Computed values

| Crystal | Space group | Case | Method | Remark | Result |
|---|---|---|---|---|---|
| non-crystalline In-Zn oxide of metal composition In:Zn = 5:1 | - | O atom (bonded to 3 In; 3.74 Å from the defect) at interstitial H (charge -1; as a hydroxyl; nearest metals In at 2.6 Å, In at 2.8 Å, In at 2.8 Å, In at 2.8 Å and In at 2.8 Å) | r2SCAN | not checked against measurements; a learned potential made the glass; it may ionize in a larger cell; metals trap two of the electrons, and in HSE06 such forms are almost never as stable as charge +1; includes a lasting rearrangement of the glass; without the cell's charged background, about 0.2 eV higher per unit of positive charge; with the core hole its sign may differ | O 1s binding energy shift in the initial-state approximation, relative to the O mean in the pristine film -0.62 eV; initial-state O 1s core-level binding energy shift relative to the same atom in the defect-free structure -0.04 eV |
| amorphous indium gallium zinc oxide with an atomic ratio of In:Ga:Zn = 2:3:1 | - | nearest metal to an H on metal at interstitial H (charge -1) | LAK ΔSCF on r²SCAN geometries | not checked against measurements; a learned potential made the glass; most sites include a lasting rearrangement of the glass; most sites probably have a lower form | 1σ of the Ga 2p CLS (N = 15 sites with Ga as that atom) 0.26 eV |
| reaction HfH(cyclo[CCHCHCHCH])Cp(NH)Cl* → HfH(cyclo[CCHCHCHCH])Cp(NH)* + Cl* on Hf/N-terminated HfN(100) | - | - | RPBE//rev-vdW-DF2 | this method puts whole depositions too far uphill | energy of reaction with all species adsorbed separately -0.35 eV |
| low-cristobalite SiO2(101) (single-silanol coverage: 4.9 nm⁻²) | - | band of the bend of OH bonded to Si (mixed with the Si-O stretch of OH bonded to Si; motion of the slab's own bonds; the 3rd highest in wavenumber of 3 such; 3 modes per cell) at the reacting site after the step O-H* + RuCpEt(CO)2 → O-Ru(C5H5)(CO)2* + C2H6, 1.6 nm² supercell | PBEsol | such values missed their lab check in r2SCAN+rVV10; the product may have lower forms | intensity-weighted mean harmonic frequency 882 cm⁻¹ |
| Ti_Si at the coincidence-site interface between C54 TiSi2(001) and wz-AlN(000-1) terminated by N | - | one antisite per 0.79 nm² of interface, 4:9 surface-cell match, rotation angle 0.1°, AlN under 2.5% and 1.9% in-plane strain, a shortest, c longest | r2SCAN | this method missed its lab check; an idealized interface, with no sites tried inside the AlN; the conductor would break within itself first; the fracture surfaces are metastable | Rice–Wang cohesion change ΔW_sep per antisite atom on the TiSi2 fracture surface (negative means embrittling, positive means strengthening) 0.46 eV; change in work of separation normalised per unit area, antisite on the TiSi2 fracture surface 0.09 J/m² |
| amorphous In-Ga oxide (In:Ga = 2:1) | - | O atom (neighbours Ga at 1.89 Å (which has 5 O), Ga at 1.98 Å (5 O), In at 2.12 Å (5 O)), defect-free, quenched sample 6, 1 eV broadening, energy scale calibrated to ZnO's measured peak | r²SCAN with half a core hole | such values missed their lab check; a learned potential made the glass | E_onset (O K-edge, σ = 0.25 Mb) 532.39 eV; intensity-weighted mean energy of the O K-edge absorption (528–548 eV) 538.98 eV; O K-edge NEXAFS peak position (1st of 2) 534.2 eV; absorption peak position E_peak at the O K edge (peak 2 of 2) 538.4 eV |
| sphalerite ZnSe | - | Ag_Zn, N↑ − N↓ equivalent to 1 μB at q = 0 and 0 μB at q = -1 | DD-r²SCAN | such values missed their lab check | Eem for electron capture at q = 0 (vertical, if radiative) 2.10 eV; vertical photoionisation energy for electron release from charge state -1 2.42 eV; vertical emission energy for recombination of a valence band hole with the defect in charge state -1 0.39 eV; E_abs for hole photoemission to the valence band from q = 0 (vertical) 0.71 eV |
| interstitial O in amorphous In-Zn oxide (In:Zn = 1:2) | - | - | HSE06 | a learned potential made the glass; not checked against measurements, and a related check on crystals missed | standard deviation across defect sites of the 0/-2 thermodynamic transition level measured from the valence band edge 0.19 eV |
| CH3CHCHC(CH3)O adsorbed on Al-terminated Ni2Al3(10-11) | - | - | detailed balance with unit sticking on rev-vdW-DF2 | this method missed its lab check on binding energies | log10(k_des/s⁻¹) at 200 °C -14.3; log10(k_des/s⁻¹) at 300 °C -8.5; log10(k_des/s⁻¹) at 400 °C -4.5 |
| amorphous SiOₓ with x = 1.75 (modelled as Si40O70) | - | one NH3 molecule, at one cell's bottleneck, in a ring of 8 Si and 7 O atoms, centred 2.39 Å from the nearest atom of the undisturbed glass, closest contact H to O 1.98 Å | r²SCAN+rVV10 | not checked against measurements; the glass is a bond-switching model | energy barrier for permeation from the gas phase to the highest saddle point on the most favourable path through the glass 0.23 eV; diffusion barrier (highest point on the lowest-barrier path through the glass, relative to the lowest-energy site) 0.88 eV; ZPVE contribution to the permeation energy barrier 0.09 eV |
| bulk solid phase of InF3 | R-3c | etch reaction InF3(s) + 3 iPrOH(g) → In(OiPr)3(g) + 3 HF(g) | r²SCAN+rVV10 | - | energy of the overall reaction per atom removed 4.44 eV |
| monoclinic (P21/c) ZrO2 with Tb on 6.25% of the cation sites and compensating vacancies on 1.56% of the O sites | - | stress-free, one quasi-random Zr30Tb2O63 cell | r2SCAN | not checked against measurements | total energy relative to the ferroelectric orthorhombic phase (Pca21) -40.2 meV per formula unit |
| rock-salt ZnO with 1 Be for Zn in 16 formula units | - | stress-free, space group R3m, pseudocubic axes a ≤ b ≤ c | LDA | the same calculation in PBEsol on the r2SCAN+rVV10 structure missed its lab check | aa component of the electronic dielectric tensor 5.07; high-frequency dielectric constant along b 5.07; optical dielectric constant along the c axis 5.07 |
| Ru | P6_3/mmc, hexagonal | Mn–Mn solute pair (both atoms on Ru lattice sites), supercell, N_sites = 96 | r2SCAN | - | Mn–Mn distance in the lowest-energy configuration found 2.67 Å |
| Si(110), with one H on each top Si atom | - | ordered monolayer of the alkene C8H8 (Si-H* + R-CH=CH2 → Si-CH2CH2R*, R = phenyl) | BEEF-vdW on rev-vdW-DF2 geometries | this kind of calculation missed its lab check | surface coverage giving the lowest energy per molecule, out of 3.19 and 4.79 3.19 molecules/nm² |
| ordered In0.5Al0.5P | P-4m2, tetragonal | K_In | DD-RSH-CAM | this charge state isn't settled | r_min(K–P), charge state q = +2 2.93 Å; magnitude of the K displacement from its lattice site for defect charge +2 0.86 Å |
| non-crystalline In-Zn oxide of metal composition In:Zn = 1:3 | - | O atom (bonded to 1 In and 3 Zn; 3.09 Å from the defect) at interstitial H (charge +1; as a hydroxyl; nearest metals Zn at 2.4 Å, Zn at 2.4 Å, Zn at 2.6 Å, In at 2.6 Å and In at 2.9 Å) | r2SCAN | not checked against measurements; a learned potential made the glass; without the cell's charged background, about 0.2 eV higher per unit of positive charge; with the core hole its sign may differ | O 1s binding energy shift in the initial-state approximation, relative to the O mean in the pristine film 0.04 eV; initial-state O 1s core-level binding energy shift relative to the same atom in the defect-free structure 0.31 eV |
| AlH3* + NiCl2* -> AlH3Cl* + NiCl* on Al-terminated NiAl (100) | - | - | harmonic transition-state theory on RPBE//rev-vdW-DF2 | - | log10 of the site-normalized forward rate constant in s⁻¹ at unit coverages, 200 °C 8.3; log10 of the site-normalized forward rate constant in s⁻¹ at unit coverages, 300 °C 9.2; log10 of the site-normalized forward rate constant in s⁻¹ at unit coverages, 400 °C 9.8; log10 of the reverse reaction rate per site in s⁻¹ at unit coverages and 300 °C 6.6 |
| o-phase Hf0.5Zr0.5O2(100) on an amorphous Al2O3 layer | - | Hf atom (bonded to 6 O at 2.01 to 2.22 Å; 2.2 Å from the defect's centre; 1.1 Å into the orthorhombic Hf0.5Zr0.5O2 from the interface) at an O vacancy (charge +2; at the interface) in a stack | HSE06 ΔSCF | atoms' shifts narrowly missed their lab check; one small model of the interface; the alloy is an ordered stand-in; the frozen core made Hf's shifts 21% too large in test molecules | ΔEB(Hf 4f) relative to the same atom in the defect-free system 0.88 eV |
| polar orthorhombic (Pca21) Hf0.5Zr0.5O2 with La on 3.12% of the cation sites and F on 1.56% of the anion sites | - | stress-free, one quasi-random Zr16Hf15LaO63F cell, lowest unconstrained path found for polarization reversal in 32 formula units | r²SCAN+rVV10 | not checked against measurements | ferroelectric switching barrier 51.0 meV per formula unit |
| amorphous InGaZnO4 with a surface OH density of 6.9 nm⁻² | - | band of the Si-O stretch of O bonded to Ga and Si (mixed with the Ga-O stretch of O bonded to Ga and Si; one mode per cell) at the reacting site before the step O-H* + O-SiH2(NHtBu)* → (O)2SiH2* + tBuNH2 (earlier: SiH2(NHtBu)2 binds at O-H and loses NHtBu as tBuNH2), 1.2 nm² supercell | rev-vdW-DF2 | such values missed their lab check in r2SCAN+rVV10; one small patch, and a learned potential made the glass | harmonic frequency 939 cm⁻¹ |
| bare wurtzite ZnO(10-10) | - | ordered monolayer of the thiol C2H6S (R-SH → RS* + H*, R = ethyl, H* on a surface anion), 2.98 molecules per nm², 1 per cell | optB88-vdW on rev-vdW-DF2 geometries | this kind of calculation missed its lab check; such changes were mostly too negative | ΔΦ (vacuum level shift, no band bending) -1.12 eV |
| amorphous Ga-Zn oxide (Ga:Zn = 1:1) | - | O atom (bonded to 1 Ga and 3 Zn; 2.58 Å from the defect) at interstitial H (charge -1; as a hydroxyl; nearest metals Zn at 2.4 Å, Zn at 2.5 Å, Ga at 2.6 Å, Ga at 2.8 Å and Zn at 3.0 Å) | LAK on r²SCAN geometries | such values missed their lab check; a learned potential made the glass; metals trap two of the electrons; includes a lasting rearrangement of the glass; the sign means little, as η is near 1 | ¹⁷O quadrupolar coupling constant C_Q -3.42 MHz |
| decomposition of CH3OH* to CH3O* and H* on the Sc/Si-terminated (010) surface of ScSi indexed with c < a < b | - | - | r²SCAN+rVV10//rev-vdW-DF2 | the same calculation in rev-vdW-DF2 missed its lab check | activation energy from the adsorbed reactant 0.43 eV; transition-state level on the energy profile, with the gas-phase reactant as zero -0.59 eV |